Calculated properties

Calculations on PuBi2Rb3Te6 (space group C2/m) with r²SCAN+rVV10 yield a maximum local spin magnetic moment μ_spin within a sphere of 4.98 Bohr magnetons.